First-principles data

CoIrScSi (F-43m, no. 216) by GGA-PBEsol => atomic volume 13.5 Å3/atom
NaIn2Br3 (Immm) by GAM => bulk elastic modulus 15 GPa
La3Au2 (I4/mmm) by HSE (remark: doubtful: it relaxed to a cell whose proportions differ from the given one's by over 8%) => E_form -0.63 eV atom⁻¹
Ba4O3 (R-3m, no. 166), at a pressure of 4 GPa by LDA => theoretical bandgap energy 0.00 eV
Co2PdFe2Mn (P4mm, no. 99) by HSE => total magnetic moment per atom 2.48 μB per atom
Fe3WSi2 (P4/mmm, no. 123) by GGA-PBEsol => D(E) averaged from about 0.2 eV below to about 0.2 eV above E_F 0.553 states/eV per atom
RbKCdTe (F-43m) by optB88-vdW => hole effective mass m_h* harmonically averaged over directions 0.461 m_0, G_Hill 10.80 GPa, isotropic Young's modulus in the Voigt–Reuss–Hill (VRH) scheme 27.27 GPa, single-crystal elastic constant C11 28.40 GPa, single-crystal elastic constant C12 14.51 GPa
SnSi3O8 (C2, no. 5), (001) biaxial strain, ε = +4.5% by r²SCAN (remark: doubtful: the cells may differ in a second way, such as a distortion that only some of them made, so their differences needn't come from the stated change) => hole effective mass m_h* harmonically averaged over directions 4.711 m_0, strain energy 2.983 meV atom⁻¹
La3Ni2S6 (I4/mmm), +2.4% biaxial strain in the (001) plane, other dimensions held by r2SCAN+rVV10+SOC => D(E) averaged from about 0.4 eV below to about 0.4 eV above E_F 0.481 states/eV per atom, strain energy 16.04 meV atom⁻¹, half-trace of the in-plane stress tensor (compression negative) 4.582 GPa
Ge2Ga2Te5 (P-3m1, no. 164), (0001) in-plane biaxial strain of +1%, no out-of-plane cell relaxation by LDA => D(E) averaged from about 0.2 eV below to about 0.2 eV above E_F 0.350 states/eV per atom
IrBaK2O4 (I-4m2, no. 119), (001) biaxial strain, ε = +2% by HSE => lattice constant a 6.453 Å, c lattice constant 7.028 Å, mass density 5.353 g cm⁻³, mean nearest-neighbour distance 2.252 Å, d_min(Ba–first shell) 2.903 Å, maximum first-shell bond length around barium 2.904 Å
AlRbP (C2/m, no. 12), lattice fixed to that of RbInP by GGA-PBEsol => theoretical smallest valence-to-conduction band gap at the same k-point 1.000 eV
ZnHgMg2Te4 (Pm, no. 6) by GGA-PBEsol => atomic volume 32.2 Å3/atom
SnGe2SiSe8 (P-4) by MS-PBEl (remark: doubtful: it relaxed to a cell whose proportions differ from the given one's by over 8%) => atomic volume 31.3 Å3/atom
La2PdZnSb2O2 (P-4m2) by BLYP (remark: doubtful: it includes the strain energy of another functional's geometry) => E_form -1.87 eV atom⁻¹
Ni6FeMn (P4/mmm, no. 123) by PET-OMat-S (machine-learned potential) (remark: without LO-TO splitting) => highest-frequency Γ mode without LO–TO splitting 283 cm-1
MnMoWV (P4_2/mmc, no. 131), -1% uniaxial deformation along [001] by MACE-MPA-0 (machine-learned potential) => atomic volume 14.3 Å3/atom
Al4GaLa2Si (Amm2, no. 38) by GGA-PBEsol => G_Hill 48.67 GPa, isotropic Young's modulus in the Voigt–Reuss–Hill (VRH) scheme 119.5 GPa, VRH Poisson's ratio 0.228, longitudinal sound speed in the polycrystalline material 5.352 km/s, transverse acoustic velocity v_T in polycrystalline form 3.178 km/s, Debye temperature from elastic constants 380.8 K
Zn6La2Ca (P6/mmm, no. 191), -1.5% uniaxial deformation along [0001] by GGA-PBEsol => atomic volume 21.4 Å3/atom
ZnCdMg2Te4 (Pm, no. 6) by HSE => theoretical bandgap energy 2.15 eV
perovskite MnTlF3, -2% uniaxial deformation along [001] by PBEsol+DMFT => largest lasting magnetic moment of any d shell in the paramagnetic regime 4.901 μ_B, maximum instantaneous local moment of a d shell 4.911 μ_B
In2O3 (Cmc2_1, no. 36), (001) biaxial strain, ε = +3% by HSEsol (remark: doubtful) => hole effective mass m_h* harmonically averaged over directions 2.893 m_0
CaSr3O4 (Pm-3m, no. 221) by r²SCAN => G_Hill 64.19 GPa, isotropic Young's modulus in the Voigt–Reuss–Hill (VRH) scheme 158.2 GPa, single-crystal elastic constant C11 194.8 GPa, single-crystal elastic constant C12 50.11 GPa, single-crystal elastic constant C44 59.27 GPa
Rh5Hf (Cmmm, no. 65), at a pressure of 4 GPa by PET-OMAD-S (machine-learned potential) => atomic volume 14.1 Å3/atom